DFT results

With PET-MAD-S 1.6 (machine-learned potential), we obtain for intermetallic TaNbVW₉ (Imm2) a transverse wave speed c_T in a polycrystalline solid of 2.480 km/s and a θ_D from elastic constants of 326.4 K.